{"compound": "the reaction CH3C(CH2)CH3* + O* → CH3C(CH2)CH2* + OH* on Mo(110)", "method": "rev-vdW-DF2", "remark": "not checked against measurements", "reaction energy (each species adsorbed separately) [eV]": 0.22}
{"compound": "the reaction C2H4* → CH2CH* + H* on Ru(10-11)", "method": "RPBE//rev-vdW-DF2", "remark": "not checked against measurements", "reaction energy (each species adsorbed separately) [eV]": -0.24}
{"compound": "the reaction Al(CH3)2F* → Al(CH3)2* + F* on Rh(111)", "method": "r²SCAN+rVV10//rev-vdW-DF2", "remark": "this method puts whole depositions too far uphill; the slab's lower magnetic state isn't used", "reaction energy (each species adsorbed separately) [eV]": 1.42}
{"compound": "cleavage of hydrogen from surface-bound CH3OH, with CH2OH and H both staying adsorbed, on Mo5Si3(110) terminated by silicon", "method": "r²SCAN+rVV10//rev-vdW-DF2", "remark": "not checked against measurements", "reaction energy (each species adsorbed separately) [eV]": -0.16}
{"compound": "a-SiO2 (4.1 OH/nm²)", "system": "reaction O-H* + SiMe3(NHSiMe3) → O-SiMe3* + SiMe3(NH2) (SiMe3(NHSiMe3) = hexamethyldisilazane), 1.45 nm² periodic slab model", "method": "rev-vdW-DF2//r²SCAN+rVV10", "remark": "not checked against measurements; one patch of a glass that a learned potential made; the reference surface relaxed to a lower form; the slab has a lower form", "reaction energy (from the separated reactants to the adsorbed products) [eV]": -1.32, "reaction energy (from the separated reactants to the separated products) [eV]": -0.74, "desorption energy of the gaseous product [eV]": 0.59}
{"compound": "non-crystalline Y2O3", "system": "reaction Y-O + HF → Y-F + H-O of one molecule with one Y-O bond, site-averaged over 3 representative bonds", "method": "rev-vdW-DF2 on r²SCAN+rVV10 geometries", "remark": "the same calculation in r2SCAN+rVV10 missed its lab check on reaction energies; a learned potential made the glass; the search is unsure in glasses with a metal; at some sites the attacked bond doesn't fully break", "reaction energy (from the free gas and the empty glass, negative if favourable) [eV]": -0.86}
{"compound": "SiHCl3(ads) → SiCl3(ads) + H(ads) on TiSi2(111) (C54 phase, Si termination, Si precoverage 8.8 nm⁻²)", "system": "periodic surface cell of 1.36 square nanometres", "method": "RPBE//rev-vdW-DF2", "remark": "not checked against measurements", "reaction energy (each species adsorbed separately) [eV]": -0.48}
{"compound": "elementary step c-(CCCHCHCHCHCHCH)* → CHCHCHCHCCCHCH* on the silicon-terminated IrSi(011) surface (cell with b < a < c)", "method": "RPBE//rev-vdW-DF2", "remark": "not checked against measurements", "reaction energy (each species adsorbed separately) [eV]": -0.55}
{"compound": "the reaction CH3CHCH* → CH2CHCH* + H* on Si-terminated tetragonal WSi2(112)", "method": "RPBE//rev-vdW-DF2", "remark": "not checked against measurements", "reaction energy (each species adsorbed separately) [eV]": 0.08}
{"compound": "SiBrN(CH3)2(a) → N(CH3)2(a) + SiBr(a) at the Si-terminated Mo3Si(110) surface", "method": "RPBE//rev-vdW-DF2", "remark": "not checked against measurements", "reaction energy (each species adsorbed separately) [eV]": 0.22}
{"compound": "elementary step CHCHCHCCHO* + O* → CCHCHCCHO* + OH* on Ir(111)", "method": "RPBE//rev-vdW-DF2", "remark": "not checked against measurements", "reaction energy (each species adsorbed separately) [eV]": 0.27}
{"compound": "the reaction CH3CH* → CH3* + CH* on Si-terminated HfSi(210) (axes b < c < a)", "method": "RPBE//rev-vdW-DF2", "remark": "not checked against measurements", "reaction energy (each species adsorbed separately) [eV]": 0.64}
{"compound": "amorphous Si3N4 with 4.3 NH2 and 4.3 NH per nm²", "system": "reaction N-H* + Mo(MeCp)(CO)2(NO) → N-Mo(CO)2(NO)* + MeCpH (Mo(MeCp)(CO)2(NO) = dicarbonyl(methylcyclopentadienyl)(nitrosyl)molybdenum) at a full inhibitor layer of acetylacetone (enol) (bound by Hacac + NH2* → C5H7O2* + NH3; 3.4 per nm²), less one molecule per cell,, 1.16 nm² cell", "method": "ωB97M-V//r²SCAN+rVV10", "remark": "not checked against measurements; its edge-sharing tetrahedra may be unusually reactive; one patch of a glass that a learned potential made; the slab has a lower form", "reaction energy (from the separated reactants to the adsorbed products) [eV]": 1.15}
{"compound": "the reaction Ru(CH3C(O)CC(CH3)O)(acac)(CO)2* → Ru(acac)(CO)2* + CH3C(O)CC(CH3)O* on Ru/Si-terminated CsCl-type RuSi(110)", "system": "acac: acetylacetonate", "method": "optB88-vdW//rev-vdW-DF2", "remark": "this method puts whole depositions too far uphill", "reaction energy (each species adsorbed separately) [eV]": -1.00}
{"compound": "Si(110) surface with all other surface sites capped by H", "system": "reaction GaCl3(g) → GaCl2* + Cl* (dissociative adsorption) at two bonded surface atoms (bare Si and bare Si), 1.25 nm² simulation cell", "method": "rev-vdW-DF2//r²SCAN+rVV10", "remark": "not checked against measurements", "reaction energy (from the separated reactants to the product) [eV]": -2.67}
{"compound": "m-HfO2(-111), clean surface", "system": "etch step PF3(g) → F (on 1 Hf) + PF2 (on 2 Hf and 1 O) (PF3 breaking its P-F bond), in-plane supercell area: 1.31 nm2", "method": "rev-vdW-DF2//r²SCAN+rVV10", "remark": "not checked against measurements", "reaction energy (from the separated reactants to the product) [eV]": -1.14}
{"compound": "SiH3N(CH3)2_ads → SiH2N(CH3)2_ads + H_ads on silicon-terminated tetragonal MoSi2(112)", "method": "RPBE//rev-vdW-DF2", "remark": "not checked against measurements", "reaction energy (each species adsorbed separately) [eV]": -0.94}
{"compound": "the reaction Si3H8* + F* → SiH3SiH2SiH2* + HF* on Si-terminated PtSi(011) (axes b < a < c)", "method": "r²SCAN+rVV10//rev-vdW-DF2", "remark": "not checked against measurements", "reaction energy (each species adsorbed separately) [eV]": 0.91}
{"compound": "a-InGaZnO4 with 6.9 OH/nm²", "system": "reaction O-H* + SiH3(NiPr2) → O-SiH3* + HNiPr2 (first ligand exchange), 1.16 nm² simulation cell", "method": "RPBE//r²SCAN+rVV10", "remark": "not checked against measurements; one patch of a glass that a learned potential made; the by-product is still bonded", "reaction energy (from the separated reactants to the adsorbed products, before desorption) [eV]": 0.34, "desorption energy of the gaseous product [eV]": -0.96}
{"compound": "the reaction WO(C2H4)F3* → WOF3* + C2H4* on W(110)", "method": "r²SCAN+rVV10//rev-vdW-DF2", "remark": "this method puts whole depositions too far uphill", "reaction energy (each species adsorbed separately) [eV]": -0.85}
{"compound": "reaction cyclo[CH2CH2CH2CH2CHCH]* → cyclo[CH2CH2CH2CHCHCH]* + H* on Si-terminated TiSi(210) (axes b < c < a)", "method": "r²SCAN+rVV10//rev-vdW-DF2", "remark": "not checked against measurements", "reaction energy (each species adsorbed separately) [eV]": 0.25}
{"compound": "Ge(100)-(2×1) passivated with one Cl per dimer atom (two per dimer)", "system": "etch step (*Ge)2GeCl2 → the surface without it + GeCl2(g) (GeCl2 leaving; once the site has reacted with 1 Cl2), in-plane supercell area: 1.28 nm2", "method": "r²SCAN+rVV10", "remark": "this method missed its lab check on desorption; includes the strain of a crowded layer", "reaction energy (to the separated products) [eV]": 0.99, "desorption energy of the gaseous product [eV]": 0.34}
{"compound": "a-SiN:H with 20 at.% H (Si44N62H26 model)", "system": "reaction Si-H + CH3OH → Si-OCH3 + H2 of one molecule with one Si-H bond, for a single site chosen for its low-energy transition state, bond length 1.48 Å, the Si under attack bound to 1 H and 3 N and the departing H to 1 Si", "method": "rev-vdW-DF2 on r²SCAN+rVV10 geometries", "remark": "the same calculation in r2SCAN+rVV10 missed its lab check on reaction energies; the glass is a bond-switching model", "reaction energy (from the free gas and the empty glass, with the by-product removed to the gas, negative if favourable) [eV]": -1.38}
{"compound": "Cu(100) bearing 1.0 terrace Cl per nm²", "system": "etch step *CuCl + *Cl → CuCl2(g) (the Cu is an adatom, and takes Cl from the terrace), in-plane supercell area: 1.01 nm2", "method": "rev-vdW-DF2//r²SCAN+rVV10", "remark": "not checked against measurements", "reaction energy (to the adsorbed products, before desorption) [eV]": -0.02}
{"compound": "AlN(0001), with three F for every four top Al atoms", "system": "etch step *AlF + *N + HF(g) + H2O(g) → *AlF-F + *N-H + H2O(g) (HF splitting its H-F bond over AlF and N, with H2O as the proton's relay), initial bonds (Å) of one N at the site: Al 1.91, Al 1.93, Al 1.94, Al 1.95, cell area (nm²): 1.00", "method": "HSE06-D3(BJ)//r²SCAN+rVV10", "remark": "not checked against measurements; other bonds change too; the polar slab has an unscreened field; the product isn't quite the equation's", "reaction energy (from the separated reactants to the separated products) [eV]": -0.35, "reaction energy (from the separated reactants to the adsorbed products, before desorption) [eV]": -2.87}
{"compound": "borophosphosilicate glass (BPSG) with 3 B and 2 P atoms per 14 Si atoms (Si28B6P4O75 cell)", "system": "reaction P-O + H2O → P-OH + H-O of one molecule with one P-O bond, one site chosen for a low-lying TS, bond length 1.58 Å, attacked P neighbors: 4 O, leaving O neighbors: 1 P + 1 Si, P–O–Si angle: 131°", "method": "PBE0-D3(BJ) on r²SCAN+rVV10 geometries", "remark": "the same calculation in r2SCAN+rVV10 missed its lab check on reaction energies; the glass is a bond-switching model", "reaction energy (from the free gas and the empty glass, negative if favourable) [eV]": -0.58}
{"compound": "the reaction SiClF* → SiF* + Cl* on Si-terminated CoSi2(111)", "method": "rev-vdW-DF2", "remark": "not checked against measurements", "reaction energy (each species adsorbed separately) [eV]": 0.09}
{"compound": "dissociation of adsorbed SiHCl into adsorbed SiCl and H on Ni(111)", "method": "optB88-vdW//rev-vdW-DF2", "remark": "not checked against measurements", "reaction energy (each species adsorbed separately) [eV]": -0.62}
{"compound": "H-covered Ge(001)-2×1", "system": "reaction SiHSiH3(g) + H* → SiH2(SiH3)* (insertion in a surface bond) at a surface Sn atom next to Ge, 2.56 nm² simulation cell", "method": "rev-vdW-DF2//r²SCAN+rVV10", "remark": "not checked against measurements; a structure isn't fully relaxed", "reaction energy (from the separated reactants to the product) [eV]": -2.98}
{"compound": "a-Al2O3 (7.2 OH/nm²)", "system": "reaction OH* + Hacac → acac* + H2O (Hacac = acetylacetone (enol)), 1.11 nm² periodic slab model", "method": "optB88-vdW//r²SCAN+rVV10", "remark": "not checked against measurements; one patch of a glass that a learned potential made; other bonds change too; the slab has a lower form", "reaction energy (from the separated reactants to the adsorbed products) [eV]": -1.14, "reaction energy (from the separated reactants to the separated products) [eV]": -0.30, "desorption energy of the gaseous product [eV]": 0.84}
{"compound": "the reaction O2* → 2 O* on N/Ti-terminated TiN(100)", "method": "optB88-vdW//rev-vdW-DF2", "remark": "not checked against measurements", "reaction energy (each species adsorbed separately) [eV]": -3.22}
{"compound": "Pt (111), bare", "system": "reaction MoF6 → MoF5* + F*, 1.07 nm² periodic slab model", "method": "r²SCAN+rVV10", "remark": "not checked against measurements; its electronic state is in doubt", "reaction energy (from the separated reactants to the adsorbed products) [eV]": 0.10}